amorphous SiO2 with 4.1 Si-CH3 per nm², etch step (*O)3Si(CH3) + HF(g) + HF(g) → (*O)2SiF(CH3) + *OH + HF(g) (HF breaking the Si-O back bond, with a second HF as the proton's relay), at the Si that starts bonded to O at 1.62, O at 1.64, O at 1.67 and C at 1.85 Å, whose 1.62 Å bond breaks, 1.45 nm² cell by HSE06-D3(BJ)//r²SCAN+rVV10 with a ωB97M-V cluster correction (remark: not checked against measurements; one patch of a glass that a learned potential made; one site of one small amorphous model) → simultaneous adsorption energy of both reactant molecules (below zero when bound) -0.82 eV
β-Si3N4(0001) bearing 6.0 NH2 groups and 6.0 NH groups per nm², reaction N-Hf(NMe2)3* + NH3 + NH3 → N-Hf(NH2)(NMe2)2* + HNMe2 + NH3 (co-reactant's ligand exchange; following N-H* + Hf(NMe2)4 → N-Hf(NMe2)3* + HNMe2; the grafted Hf is bonded to one NH and one NH2 of the surface), 1.50 nm² surface cell by ωB97M-V//r²SCAN+rVV10 (remark: not checked against measurements) → energy of co-adsorbing both molecules ahead of reaction (negative when bound) -1.05 eV, ΔE_rxn from the separated reactants to the separated products 0.23 eV, reaction energy from separated reactants to separated products, best site found -0.04 eV, energy of the adsorbed products relative to the separated reactants, before desorption -0.50 eV, E(both gaseous products desorbed) − E(both adsorbed) 0.73 eV
Si(100)(2×1) with two H atoms per dimer (one on each Si), etch step (*Si)2(*SiH)SiF + HF(g) + H2O(g) → (*Si)2SiF2 + *SiH2 + H2O(g) (HF breaking the Si-Si dimer bond, with H2O as the proton's relay; biaxially strained by +2%), 1.23 nm² surface cell by r²SCAN+rVV10 (remark: not checked against measurements) → simultaneous adsorption energy of both reactant molecules (below zero when bound) -0.85 eV, ΔE (separated reactants → separated products) -1.65 eV, reaction energy before product desorption (relative to isolated reactants) -1.90 eV, desorption energy E_des of the volatile product 0.25 eV